DFT results

| compound | symmetry | system | functional | result |
|---|---|---|---|---|
| Li2NiO2 | P-3m1 | - | r2SCAN | mean surface energy of the equilibrium shape 0.74 J/m²; share of the equilibrium shape on its main form of face 57 %; flatness of the equilibrium shape 1.89; elongation of the equilibrium shape 1; sphericity of the equilibrium shape 0.80; formation energy of a 5 nm particle -1.595 eV per atom |
| SrGaC₃ | #191 | - | r2SCAN | mean surface energy of the equilibrium shape 1.03 J/m²; share of the equilibrium shape on its main form of face 50 %; flatness of the equilibrium shape 3.18; elongation of the equilibrium shape 1; sphericity of the equilibrium shape 0.77; formation energy of a 5 nm particle -0.136 eV per atom |
| BaCeN₂ | #166 | - | r2SCAN | mean surface energy of the equilibrium shape 0.44 J/m²; share of the equilibrium shape on its main form of face 99 %; flatness of the equilibrium shape 1; elongation of the equilibrium shape 1.04; sphericity of the equilibrium shape 0.81; formation energy of a 5 nm particle -1.166 eV per atom |
| Ta₆AsSe | #11 | - | r2SCAN | mean surface energy of the equilibrium shape 1.33 J/m²; share of the equilibrium shape on its main form of face 50 %; flatness of the equilibrium shape 1.9; elongation of the equilibrium shape 1.28; sphericity of the equilibrium shape 0.81; formation energy of a 5 nm particle -0.118 eV per atom |
| HfGeSe | P4/nmm | face: (0 0 1) | r2SCAN | mean surface energy of the equilibrium shape 0.56 J/m²; share of the equilibrium shape on its main form of face 64 %; flatness of the equilibrium shape 3.84; elongation of the equilibrium shape 1; sphericity of the equilibrium shape 0.69; formation energy of a 5 nm particle -0.931 eV per atom |
| LuSF | #129 | - | r2SCAN | mean surface energy of the equilibrium shape 0.67 J/m²; share of the equilibrium shape on its main form of face 61 %; flatness of the equilibrium shape 1.41; elongation of the equilibrium shape 1; sphericity of the equilibrium shape 0.89; formation energy of a 5 nm particle -3.134 eV per atom |
| Ti2Hg2N | P-3m1 | - | r2SCAN | mean surface energy of the equilibrium shape 1.11 J/m²; share of the equilibrium shape on its main form of face 40 %; flatness of the equilibrium shape 1.23; elongation of the equilibrium shape 1; sphericity of the equilibrium shape 0.89; formation energy of a 5 nm particle -0.752 eV per atom |
| AcAl₃C₃ | #223 | - | r2SCAN | mean surface energy of the equilibrium shape 1.07 J/m²; flatness of the equilibrium shape 1; elongation of the equilibrium shape 1; sphericity of the equilibrium shape 0.95; formation energy of a 5 nm particle -0.040 eV per atom |
| TlYTe₄ | #125 | face: (0 0 1) | r²SCAN+rVV10 | mean surface energy of the equilibrium shape 0.41 J/m²; share of the equilibrium shape on its main form of face 37 %; flatness of the equilibrium shape 1.55; elongation of the equilibrium shape 1; sphericity of the equilibrium shape 0.89; formation energy of a 5 nm particle -0.708 eV per atom |
| rock-salt neptunium monosulfide | - | - | r2SCAN | mean surface energy of the equilibrium shape 0.65 J/m²; flatness of the equilibrium shape 1; elongation of the equilibrium shape 1 |
| CmS | #225 | - | r2SCAN | mean surface energy of the equilibrium shape 0.74 J/m²; share of the equilibrium shape on its main form of face 100 %; flatness of the equilibrium shape 1; elongation of the equilibrium shape 1; formation energy of a 5 nm particle -1.992 eV per atom |
| HfSiS | #129 | face: (0 0 1) | r2SCAN | mean surface energy of the equilibrium shape 0.76 J/m²; share of the equilibrium shape on its main form of face 63 %; flatness of the equilibrium shape 3.67; elongation of the equilibrium shape 1; sphericity of the equilibrium shape 0.71; formation energy of a 5 nm particle -1.128 eV per atom |
| K₂MgF₄ | #139 | - | r2SCAN | mean surface energy of the equilibrium shape 0.37 J/m²; share of the equilibrium shape on its main form of face 53 %; flatness of the equilibrium shape 2.05; elongation of the equilibrium shape 1; sphericity of the equilibrium shape 0.79; formation energy of a 5 nm particle -3.346 eV per atom |
| AcS | #225 | - | r2SCAN | mean surface energy of the equilibrium shape 0.63 J/m²; share of the equilibrium shape on its main form of face 98 %; flatness of the equilibrium shape 1; elongation of the equilibrium shape 1; formation energy of a 5 nm particle -2.133 eV per atom |
| BaTiN2 | P4/nmm | - | r2SCAN | mean surface energy of the equilibrium shape 0.75 J/m²; share of the equilibrium shape on its main form of face 57 %; flatness of the equilibrium shape 2.54; elongation of the equilibrium shape 1; sphericity of the equilibrium shape 0.77; formation energy of a 5 nm particle -1.410 eV per atom |
| β-YPS | - | - | r2SCAN | mean surface energy of the equilibrium shape 1.30 J/m²; share of the equilibrium shape on its main form of face 40 %; flatness of the equilibrium shape 1.24; elongation of the equilibrium shape 1.2; sphericity of the equilibrium shape 0.91; formation energy of a 5 nm particle -3.365 eV per atom |
| Ti₄Cd₅N₃ | #160 | - | r2SCAN | mean surface energy of the equilibrium shape 0.66 J/m²; share of the equilibrium shape on its main form of face 57 %; flatness of the equilibrium shape 2.87; elongation of the equilibrium shape 1; sphericity of the equilibrium shape 0.71; formation energy of a 5 nm particle -0.917 eV per atom |
| K₂MgCl₄ | #139 | face: (0 0 1) | r²SCAN+rVV10 | mean surface energy of the equilibrium shape 0.26 J/m²; share of the equilibrium shape on its main form of face 42 %; flatness of the equilibrium shape 1.36; elongation of the equilibrium shape 1; formation energy of a 5 nm particle -2.219 eV per atom; share of the equilibrium shape on {001} 42 % |
| LiIrS₂ | #164 | face: (0 0 1) | r²SCAN+rVV10 | mean surface energy of the equilibrium shape 1.01 J/m²; share of the equilibrium shape on its main form of face 37 %; flatness of the equilibrium shape 1.68; elongation of the equilibrium shape 1; sphericity of the equilibrium shape 0.88; formation energy of a 5 nm particle -0.748 eV per atom |
| ThSF2 | P21/m | - | r2SCAN | mean surface energy of the equilibrium shape 0.47 J/m²; share of the equilibrium shape on its main form of face 31 %; flatness of the equilibrium shape 1.65; elongation of the equilibrium shape 1.02; sphericity of the equilibrium shape 0.86; formation energy of a 5 nm particle -3.521 eV per atom |
| TlCaF3 | R3c | - | r2SCAN | mean surface energy of the equilibrium shape 0.40 J/m²; flatness of the equilibrium shape 1; elongation of the equilibrium shape 1; formation energy of a 5 nm particle -3.201 eV per atom |
| Eu₂O₂I | #139 | face: (0 0 1) | r2SCAN | mean surface energy of the equilibrium shape 0.46 J/m²; flatness of the equilibrium shape 2.39; elongation of the equilibrium shape 1; sphericity of the equilibrium shape 0.79; formation energy of a 5 nm particle -2.793 eV per atom; share of the equilibrium shape on {001} 31 % |
| YMo₆Se₈ | #148 | - | r2SCAN | mean surface energy of the equilibrium shape 0.42 J/m²; share of the equilibrium shape on its main form of face 71 %; flatness of the equilibrium shape 1; elongation of the equilibrium shape 1.2; sphericity of the equilibrium shape 0.87; formation energy of a 5 nm particle -0.765 eV per atom |
| zirconium silicon selenide (ZrSiSe) | #129 | face: (0 0 1) | r2SCAN | mean surface energy of the equilibrium shape 0.38 J/m²; share of the equilibrium shape on its main form of face 81 %; flatness of the equilibrium shape 8.76; elongation of the equilibrium shape 1; sphericity of the equilibrium shape 0.48; share of the equilibrium shape on {001} 81 % |
| SrThSc2Si2 | P4/nmm | - | r2SCAN | mean surface energy of the equilibrium shape 0.67 J/m²; share of the equilibrium shape on its main form of face 58 %; flatness of the equilibrium shape 2.92; elongation of the equilibrium shape 1; sphericity of the equilibrium shape 0.76; formation energy of a 5 nm particle -0.416 eV per atom |
| scheelite-type yttrium vanadate | - | - | r2SCAN | mean surface energy of the equilibrium shape 1.02 J/m²; flatness of the equilibrium shape 1.28; elongation of the equilibrium shape 1; sphericity of the equilibrium shape 0.94; formation energy of a 5 nm particle -3.174 eV per atom |
| ScSF | #129 | - | r2SCAN | mean surface energy of the equilibrium shape 0.50 J/m²; share of the equilibrium shape on its main form of face 57 %; flatness of the equilibrium shape 1.35; elongation of the equilibrium shape 1; sphericity of the equilibrium shape 0.89; formation energy of a 5 nm particle -2.949 eV per atom |
| α-niobium oxide phosphate | - | - | r2SCAN | mean surface energy of the equilibrium shape 0.75 J/m²; elongation of the equilibrium shape 1; formation energy of a 5 nm particle -2.591 eV per atom |
| PbFCl-type calcium hydride chloride | - | face: (0 0 1) | r2SCAN | mean surface energy of the equilibrium shape 0.28 J/m²; share of the equilibrium shape on its main form of face 66 %; flatness of the equilibrium shape 4.14; elongation of the equilibrium shape 1; sphericity of the equilibrium shape 0.68; formation energy of a 5 nm particle -1.697 eV per atom |
| Ti₂CH | #156 | face: (0 0 1) | r2SCAN | mean surface energy of the equilibrium shape 1.81 J/m²; share of the equilibrium shape on its main form of face 68 %; flatness of the equilibrium shape 1.37; elongation of the equilibrium shape 1; sphericity of the equilibrium shape 0.84; formation energy of a 5 nm particle -0.629 eV per atom |
| PtRhF5 | P2/c | - | r2SCAN | mean surface energy of the equilibrium shape 0.77 J/m² |
| β-lithium orthophosphate | - | - | r²SCAN+rVV10 | mean surface energy of the equilibrium shape 0.80 J/m²; share of the equilibrium shape on its main form of face 50 %; flatness of the equilibrium shape 1.16; elongation of the equilibrium shape 1.44; sphericity of the equilibrium shape 0.85; formation energy of a 5 nm particle -2.552 eV per atom |